Task: estimate the DFT-PBEsol result for NaNCO in R3m (-1.2% biaxial strain in the (0001) plane).
Answer: softest optical mode frequency at q = 0 (negative if unstable) 122.0 cm-1, one-third of the trace of the high-frequency dielectric tensor 2.218, isotropically averaged refractive index n(λ → ∞) 1.489 and double refraction (ne − no) 0.263
Measurements on unstrained NaNCO (F5_1 type, R3m) find a refractive index of 1.627 (at 589 nm, along c).

Q: What does SCAN+rVV10 give for half-Heusler PtTiGe?
A: The V/N is 17.1 Å³ per atom.

Task: estimate the GW (G0W0 from r2SCAN) result for Cd₃Zn₂SeTe₄ in Cm.
Answer: calculated smallest direct gap 1.813 eV

Q: What does DFT (LDA) give for C₄H₆Cl₁₀Ge₄ in P-1 (+0.5% uniaxial strain along [010])?
A: The V/N is 17.4 Å³ per atom.

Task: estimate the N12 result for SnTi₂N in P6₃/mmc (-2% biaxial strain in the (0001) plane).
Answer: V/N 13.8 Å³ per atom

Q: What does DFT-r2SCAN give for 9R-ZnS?
A: The Debye temperature (elastic) is 361.4 K.
As measured, ZnS (phase not stated) has a Debye temperature of 315 K (calorimetric, low-temperature limit).

Task: estimate the r2SCAN+rVV10 result for Ge₂Bi₂S₂Te₃ in R3m (+1.6% biaxial strain in the (0001) plane).
Answer: lattice parameter along the a axis 4.196 Å, unit-cell parameter c 50.82 Å, calculated density 6.493 g/cc, average nearest-neighbor distance 2.843 Å, shortest S–X distance (X in the first shell) 2.590 Å and largest S–ligand distance in the first coordination shell 2.734 Å

Q: What does MACE-MPA-0+D3(BJ) (machine-learned potential) give for Ga₂MgSe₂S₂ in C2?
A: The V/N is 23.1 Å³ per atom.

Q: What does DFT-r2SCAN give for Mn₆HgTe₇ in I-4m2?
A: The lattice parameter along the a axis is 4.536 Å, the unit-cell parameter c is 44.69 Å, the calculated density is 5.141 g/cc and the average nearest-neighbor distance is 2.765 Å.

Task: estimate the r2SCAN-L result for BiIn₂Cu in R3m (-1.2% biaxial strain in the (0001) plane).
Answer: near-Fermi-level density of states (DOS, window half-width ≈ 0.2 eV) 0.441 states/eV per atom and average vF 8.741 10⁵ m/s

Task: estimate the DFT-r2SCAN result for CuAgCdSiSe2Te2 in C2.
Answer: E_form -0.32 eV/atom

Q: What does MACE-MPA-0 (machine-learned potential) give for La2Pd4Si4ON in P4/mmm (remark: without LO-TO splitting)?
A: The ω_max(Γ) is 851 cm-1.

Task: estimate the DFT-HSE06 result for Pd₃P₂O₈ in P-1.
Answer: calculated energy gap 2.73 eV

Task: estimate the DFT-r2SCAN result for Y3NbO7 in Cmcm (+0.8% biaxial strain in the (001) plane).
Answer: directionally averaged hole effective mass (harmonic mean) 2.013 m_e, strain energy per atom 1.491 meV atom⁻¹ and average in-plane stress (tensile positive) 2.254 GPa

Task: estimate the DFT-HSE06 result for VTe in Cmcm.
Answer: calculated energy gap 0.38 eV

Q: What does PBEsol+SOC give for Mg2Sc2Li in I4/mmm?
A: The near-Fermi-level density of states (DOS, window half-width ≈ 0.2 eV) is 1.027 states/eV per atom.

Task: estimate the DFT-HSE06 result for HgBi2O4 in C2/m.
Answer: average nearest-neighbor distance at the 6-coordinate Hg site 2.831 Å

Q: What does MACE-MPA-0 (machine-learned potential) give for Ir₃Ru₃V₂ in R-3m?
A: The V/N is 14.0 Å³ per atom.

Q: What does DFT-r2SCAN give for Ni2GeSi in P21?
A: The E_form is -0.21 eV/atom.

Q: What does DFT-PBEsol give for Ti₆C in P-31m?
A: The bulk elastic modulus is 132 GPa.

Q: What does MACE-MPA-0 (machine-learned potential) give for NbV₂Ge₂ in P4/mbm (remark: without LO-TO splitting)?
A: The ω_max(Γ) is 293 cm-1.

Q: What does SevenNet-0 (machine-learned potential) give for AlZnCoBa in R3m?
A: The V/N is 23.0 Å³ per atom.

Task: estimate the PBEsol+D3(BJ) result for Cd₂SrF₆ in C2/m.
Answer: calculated energy gap 3.69 eV

Task: estimate the DFT-r2SCAN result for AgAlSiO4 in I-4.
Answer: calculated smallest direct gap 2.065 eV